Simulation summary

When an N DB with two Si back bonds near the Si3N4/(001) Si interface (3.0 Å into the amorphous Si3N4 from interface 1, total charge 0, reaction: N-H + H′2 → N-H′ + HH′) is calculated with HSE06 (remark: one path at one site in one model; the products have a lower arrangement; not checked against measurements), the final-state energy E_FS measured from the neutral passivated site and gas-phase H2 at infinite separation is 0.77 eV.